DFT-r2SCAN predicts that F on N's site next to P on N's site in wurtzite GaN in P63mc (charge +2, Cs symmetry) has a mean bond length d_P–Ga from the defect P to its 4 nearest Ga atoms (72-atom host supercell, 1×1×1 k-mesh) of 2.202 Å, a mean bond length d_F–Ga from the defect F to its 4 nearest Ga atoms (72-atom host supercell, 1×1×1 k-mesh) of 2.194 Å and a total spin moment m_spin of 0 μ_B.